DFT results

orthorhombic BiSrLi [Pnma, No. 62]
functional: HSEsol
total magnetic moment per atom: 0.00 μB/atom

rhombohedral Mo$_{2}$Tl$_{3}$F$_{9}$ [R3m, No. 160]
functional: r2SCAN+U
V/N: 17.9 Å^3/atom

monoclinic V$_{2}$KO$_{3}$ [Cm, No. 8]
functional: r2SCAN+U
V/N: 11.7 Å^3/atom

rhombohedral Sc$_{2}$CS [R-3m, No. 166]
functional: r2SCAN+rVV10
ΔH$_{f}$: -1.58 eV atom⁻¹